Compound  Space group  System  Theory  Remark  Result
cubic Co  Fm-3m, cubic  Br interstitial defect, ferromagnetic, most stable site, Br next to 6 Co, host Co displaced off the lattice sites, Br taken from HBr with release of H2  RPBE  not checked against measurements; the small cell strains the interstitial, raising its energy  solution energy E_sol excluding zero-point energy 6.59 eV; E_sol (with ZPE) 6.61 eV
zinc and zirconium co-doped Al₀.₇₅Sc₀.₂₅N, hexagonal BN-like polymorph with planarity enforced, 2.08% and 2.08% of cation sites respectively  -  zero pressure, one Al₃₄Sc₁₂ZrZnN₄₈ SQS  PBEsol  not checked against measurements  unit-cell dimension a 3.410 Å; c-axis lattice parameter 4.275 Å
borophosphosilicate glass (BPSG) with 3 B and 2 P atoms per 14 Si atoms (Si₂₈B₆P₄O₇₅ cell)  -  reaction P=O + H2 → P(H)-OH of one molecule with one P=O bond, at one 1.46 Å bond picked for a low transition state, with the attacked P bonded to O at 1.46, O at 1.56, O at 1.57 and O at 1.58 Å, and the double bond's O to 1 P  rev-vdW-DF2 on r2SCAN+rVV10 geometries  not checked against measurements; the glass is a bond-switching model  insertion energy of the intact molecule from the gas phase to a site beside the bond in the empty glass 0.28 eV
heavily carbon-doped GaSb (F-43m, 1.1×10²¹ dopant atoms/cm³ on 6.25% of the gallium sites)  -  periodic impurities in the neutral charge state, lattice vectors from r2SCAN+rVV10 before doping  r2SCAN  -  mean linear eigenstrain of the cell -0.830 %; Δa/a per unit doping concentration -7.56 Å³
gaseous As(O)H  -  name: hydridooxoarsenic  binary-encounter-Bethe (BEB) theory on G0W0 levels//ωB97X-D3(BJ)  not checked against measurements  σ_ion (total, electron impact, 100 eV) 5.54 Å²; σ_ion (total, electron impact, 200 eV) 4.41 Å²; σ_ion (total, electron impact, 500 eV) 2.60 Å²; σ_ion (total, electron impact, 1000 eV) 1.57 Å²
hafnon (HfSiO₄)  -  Co incorporated on the Hf sublattice, overall spin moment 3 μB when the defect charge is -2, 2 μB when it is -3  HISS  the carrier changes its orbital on the way; such barriers missed their lab check, and real ones can be far lower  classical electron-capture energy barrier from the crossing of the configuration-coordinate curves, initial charge -2 0.14 eV; Eb (Marcus), electron capture, q = -2 0.13 eV
4H-SiC  P6₃mc, hexagonal  As interstitial defect, 4H polytype, neutral, 1 unpaired electron(s), 1e20 defects/cm³, 300 K, relaxation-time approximation  HSE06 (partly with r2SCAN force constants) + T-matrix and Boltzmann transport  the same calculation in r2SCAN missed its lab check; leaves out scattering by the defect's spin or reorientation; from a small supercell, whose images affect the defect strongly  ν at 50% cumulative κL 2.2 THz; phonon MFP Λ at κ_cum/κL = 50% 1800 nm
diamond cubic Si  Fd-3m  Au on Si's site next to Te on Si's site, in its lowest form at each charge  HSE06  the spin is unsure; it may have changed its form  E_form(ε = -1%) − E_form(ε = 0), uniaxial σ ∥ [110], q = +1, EF = EV, lowest-energy orientation 0 meV
dissociation of adsorbed BH₃ into adsorbed BH₂ and H on F-precovered Ir(211) (14.6 F atoms per nm²)  -  periodic surface cell of 1.09 square nanometres  harmonic transition-state theory on optB88-vdW//rev-vdW-DF2  the same calculation in rev-vdW-DF2 missed its lab check on clean surfaces' barriers; the layer has a lower arrangement that the search missed; the barrier may be far too high, as the path may not begin at the reactant's lowest pose; the saddle has no imaginary mode on a rigid slab; the layer rearranges into a higher form than its reference, and a lower one may exist; any barrier to entering the layer is left out; the saddle is mainly another motion than the bond's breaking  log10 γ (reaction probability per gas-phase collision with the surface, no blocking by the layer, 300 °C) 0.0
heavily selenium-doped AlAs (F-43m, 1.4×10²¹ dopant atoms/cm³ on 6.25% of the arsenic sites)  -  neutral dopants in a periodic supercell, undoped r2SCAN lattice parameters, without SOC  HSE06 on r2SCAN geometries  this method missed its lab check  optical mass m_opt of the unperturbed host bands filled to the same electron concentration 0.427 m₀; unscreened plasmon energy of the undoped host at matched electron density in the rigid-band approximation (RBA) 2.10 eV
SiH₃Cl* → SiH₃* + Cl* on Si-terminated Mo₃Si(110) with 8.9 Si/nm² preadsorbed  -  periodic surface cell of 1.35 square nanometres  RPBE//rev-vdW-DF2  it binds differently on the clean surface  ETS(covered) − ETS(clean), both relative to the gas phase 1.39 eV
the reaction SiCl4* → SiCl3* + Cl* on Si-terminated CoSi2(111) precovered with 5.4 Co per nm²  -  1.12 nm² cell  rev-vdW-DF2  the program warned about an electronic state; the saddle is mainly another motion than the bond's breaking  silicon-chlorine distance in the activated complex (bond being broken) 2.09 Å; absolute value of the transition-state imaginary frequency, frozen slab 108 1/cm; net Bader charge on the adsorbate in the activated complex -0.18 e; E_ZPE(TS) − E_ZPE(IS) -0.02 eV
hexagonal MoP  P-6m2, hexagonal  In incorporated on the Mo sublattice, chemical potentials bounded by the elemental phases or spontaneous vacancy formation, competing compounds not considered  RPBE on r2SCAN geometries  not checked against measurements  dissolution energy of In from bulk In (Mo-rich) 4.16 eV; dissolution energy of In from bulk In (P-rich) 2.91 eV
cubic RuAl  Pm-3m, cubic  random vacancies on the Al sublattice, orientational average without atomic motion, starting from ferromagnetic order, defects on 24% of aluminum positions or 11.8 out of 100 sites in the crystal  r2SCAN + Kubo-Greenwood on PBEsol geometries  this functional tends to overestimate metals' moments; relaxed without spin  spin-resolved residual resistivity for spin aligned with the starting magnetization 160 micro-ohm cm; residual resistivity ρ_↓ of the spin channel antiparallel to the initial magnetic moments 170 micro-ohm cm
bare, unpassivated (100) TiN  -  N atom (in C9H17N2Zr; bonded to 2 C and Zr, and to Ti of the surface; one of 2 alike) of the adsorbed product of the step ZrCp(NMe2)3 → Zr(C5H5)(NMe2)2* + NMe2*, coverage 0.86 × 10¹⁴ cm⁻²  RPBE ΔSCF on r2SCAN+rVV10 geometries  its lab check passed, but had no case like this; the program warned about the relaxation's electronic state; the product may have lower forms  N 1s BE (vs. EF, one-point calibration to experiment) 398.95 eV; XPS chemical shift of N 1s from the substrate component 1.73 eV
gas-phase oxidative addition Ru(cymene) + HF → RuH(cymene)F  -  cymene: p-cymene  ωB97M-V//ωB97X-D3(BJ) (ωB97X-V for some structures)  this method missed its lab check on activation energies  298 K activation enthalpy for the triplet channel measured from the separated-reactant asymptote 27.1 kJ mol⁻¹